DFT results

When an unsupported (1̄11) nanosheet comprising 6 cationic layers of m-ZrO₂ (P21/c) (bare, doped with 1 Be for Zr and 1 O vacancy per 44 Å² cell, dopants in the second cation layer) is calculated with one-shot HSE06 on r2SCAN+rVV10 orbitals and geometries (remark: not checked against measurements; includes a lasting rearrangement of the host; includes a move of the O vacancy to the surface), the solution energy (taking up wurtzite BeO and giving off monoclinic ZrO2) is 2.374 eV per Be.
We ran PBEsol on r2SCAN+rVV10 geometries on a free-standing (101) slab of tetragonal (P42/nmc) Hf₀.₅Zr₀.₅O₂ with 6 cation layers (indexed on a 3.6 × 3.6 × 5.2 Å cell, Hf and Zr in alternate planes, bare, doped with 1 Be for Hf and 1 O vacancy per 45 Å² cell, dopants in the second cation layer) (remark: not checked against measurements; the doped film is only metastable) and found that its solution energy (taking up wurtzite BeO and giving off monoclinic HfO2) is 1.333 eV per Be and its change on doping in the vacuum-level step (face near the dopants minus far face) is -0.82 eV.